r2SCAN+rVV10 gives amorphous Ti50Nb33Ta17 oxide (remark: a learned potential made the glass) a density ρ of 4.937 g cm⁻³, a tensile modulus of 106 GPa, an average coordination number of the cations of 5.71, a mean bond length ⟨d⟩ of 1.960 Å and a formation energy of -3.08 eV per atom.
r2SCAN+rVV10 predicts that amorphous Ge$_{16}$As$_{50}$Te$_{34}$ (remark: a learned potential made the glass) has a density ρ of 5.197 g cm⁻³, a tensile modulus of 24.7 GPa, an average atomic coordination of 2.83, a mean bond length ⟨d⟩ of 2.568 Å and a formation energy of 0.0982 eV per atom.
r2SCAN+rVV10 gives amorphous 39TiO$_2$·61TeO$_2$ (remark: a learned potential made the glass) a density ρ of 4.859 g cm⁻³, a tensile modulus of 56.5 GPa, an average coordination number of the cations of 4.53, a mean bond length ⟨d⟩ of 1.935 Å and a formation energy of -1.94 eV per atom.
r²SCAN predicts that amorphous W$_{56}$Mo$_5$N$_{39}$ (remark: a learned potential made the glass) has a density ρ of 14.69 g cm⁻³ and a formation energy of -0.00529 eV per atom.